{"compound": "Be2SnPbP4", "space_group": "I-4", "method": "optPBE-vdW", "volume [Å³/atom]": 21}
{"compound": "iron silicide Fe₅Si", "space_group": "P6̄2m, hexagonal", "method": "DFT (PBEsol)", "density of states within about 0.2 eV of the Fermi level [states/eV per atom]": 1.145, "spin polarisation near the Fermi level [%]": 16.18, "largest spin moment on one atom [μB]": 0.955}
{"compound": "Au₂AgIn₂Sn intermetallic", "space_group": "R3m, rhombohedral", "system": "(0001) plane strained biaxially by -2.4%", "method": "DFT (r2SCAN)", "volume [Å³/atom]": 23}
{"compound": "As7 In8 Sb1", "space_group": "P4̄m2, tetragonal", "system": "(001) plane strained biaxially by +2.4%", "method": "DFT (r2SCAN)", "calculated band gap [eV]": 0.0}